When Sc₂IrAl (No. 123) is calculated with GGA-PBEsol, the energy of formation is -0.75 eV per atom.
When Cs₂SiH₆ (No. 164) is calculated with PET-MAD-S 1.6 (machine-learned potential) (remark: doubtful: it relaxed to a cell whose proportions differ from the given one's by over 8%), the energy of formation is -0.24 eV per atom.
We ran r2SCAN+rVV10 on BaInAlTe4 (P4/nbm) (remark: doubtful: it includes the strain energy of another functional's geometry) and found that its energy of formation is -1.00 eV per atom.
We ran HSE on Mn₂ZrWO₈ (No. 65) (remark: not the ground state; doubtful: it includes the strain energy of another functional's geometry) and found that its energy of formation is -2.34 eV per atom.